Computed values

Q: What does AM05 give for Mo2TaVC2 (Cm)?
A: The density of states within about 0.2 eV of the Fermi level is 0.644 states/eV per atom.

Task: estimate the r²SCAN+SOC result for Mg2ZrAu4Ge (P4/mmm) (at the lattice parameters of Mg2ZrRh4Ge).
Answer: density of states within about 0.2 eV of the Fermi level 0.391 states/eV per atom